DFT results

[SevenNet-l3i5 (machine-learned potential)] CrIBr2, sheet (remark: doubtful: the cell and its end members may not have kept one structure): ΔE_mix vs. isostructural 2D CrI3 and 2D CrBr3 = 3.030 meV atom⁻¹